First-principles data

formula  space group  system  method  result
AgCuCdSiTe4  I-4  +1% biaxial strain in the (110) plane  CAM-B3LYP+SOC  computed minimum direct band gap 3.199 eV; total energy per atom referenced to zero strain 1.619 meV atom⁻¹; average in-plane stress (tensile positive) 0.847 GPa
Ti$_2$NbZn$_3$  P4/mmm, #123  -  r2SCAN  atomic volume 15.4 Å^3/atom